First-principles data

Q: What does r²SCAN give for tetragonal Y₄AsS₃ [I4/mmm]?
A: The total magnetic moment per atom is 0.00 μB/atom.

Task: estimate the r²SCAN result for h-BN-type magnesium oxide (temperature: 300).
Answer: lattice thermal conductivity κ_L in the c direction at 300 K from the phonon BTE with the r2SCAN functional 128.02 W/m·K
In experiments on MgO (Fm-3m), the thermal conductivity is 38 W/(m K) (polycrystal, 311 K, spectroscopically pure).

Task: estimate the r²SCAN with the gap of HSE06, with independent particles result for tetragonal Ir₅V₂Ta₃Ge₅ [I-4m2].
Answer: k_film(365 nm) 2.36 and index of refraction of the film at 365 nm 3.93

Q: What does r²SCAN give for AlTa4Te4 [Pbam]?
A: The transport spin polarization (negative if minority spins dominate) is 0.00 %, the minimum directional plasma frequency is 0.52 eV, the largest r2SCAN plasma frequency ω_p over all directions is 2.44 eV, the ρ × λ is 55.9 10⁻¹⁶ Ω m², the ρ × λ (best axis) is 23.9 10⁻¹⁶ Ω m² and the ρ × λ (worst-case axis) is 235.2 10⁻¹⁶ Ω m².

Q: What does Boltzmann equation in r²SCAN give for monoclinic GaRbSi₇P₂ [Pm]?
A: The wave-like tunneling fraction of the lattice thermal conductivity at 300 K from the Boltzmann transport equation with r2SCAN is 1.92 % and the average frequency-normalised phonon broadening at 300 K at the r2SCAN level is 0.6 %.

Q: What does r²SCAN give for tetragonal IrMgLaSr₂ [P4/mmm] (remark: the magnetic order is undecided)?
A: The total magnetic moment per atom is 0.09 μB/atom.

Q: What does G0W0 from r²SCAN give for rhombohedral WScC₂ [R-3m]?
A: The τ_e at 2 eV (G₀W₀) is 7.5 fs, the electron IMFP at 2 eV (G0W0) is 2.6 nm, the electron IMFP at 5 eV (G0W0) is 1.3 nm, the quasihole lifetime at 2 eV from one-shot GW is 9.4 fs and the hole IMFP at 2 eV (G0W0) is 5.2 nm.

Q: What does HSE06 give for NaDyF4 [Pnma] (remark: 4f levels left out)?
A: The calculated minimum direct energy gap is 9.76 eV.

Q: What does r²SCAN+rVV10 give for trigonal Bi₂Zn₂Na [P-3m1]?
A: The plasma frequency along the a axis is 4.67 eV, the unscreened plasma frequency along b is 4.67 eV, the c-axis plasma energy ħω_p is 0.96 eV and the ħω_p (largest principal component) is 4.67 eV.

Task: estimate the r²SCAN result for orthorhombic PtMnGe [Pnma].
Answer: V/N 16.2 Å3/atom

Q: What does HSE06 give for rhombohedral Hf₂CaO₂N₂ [R-3m]?
A: The calculated minimum direct energy gap is 3.45 eV.

Q: What does PBEsol, with HSE06's band energies give for cubic AuLuSi [F-43m] (carriers: holes)?
A: The hole mobility μ_h along the most favorable axis, calculated with full matrix elements is 1200 cm²/(V s), the weighted hole mobility μ(m*_DOS/m_e)^(3/2) is 410 cm²/(V s), the hole momentum relaxation time is 210 fs, the magnitude of the thermoelectric power α for hole doping of 10¹⁸ cm⁻³ within that model is 370 uV/K, the acoustic-phonon share of the inverse hole mobility 1/μ_h (nearest 5%) is 45 % and the valence-band DOS mass m*_DOS based on HSE06 band energies is 0.49 m_e.

Q: What does r²SCAN+U give for trigonal Ta₂Ni₄O₉ [P-3c1]?
A: The site magnetic moment (max.) is 1.70 μB, the saturation magnetic polarisation J_s is 0.00 T and the energy change from FM to the most stable non-FM ordering is -7 meV per magnetic atom.

Q: What does r²SCAN give for hexagonal Co₃Mn₃Ge₂As [P-62m]?
A: The formation energy from the elements is -0.24 eV per atom.

Q: What does r²SCAN+rVV10 with the gap of HSE06, with independent particles give for orthorhombic ordered In₀.₂Al₀.₈As [C222₁]?
A: The maximum principal long-wavelength index of refraction is 2.93 and the WDD single-effective-oscillator energy E_o is 4.8 eV.

Task: estimate the HSE06 result for triclinic strontium orthotellurate [P-1].
Answer: total magnetic moment per atom 0.00 μB/atom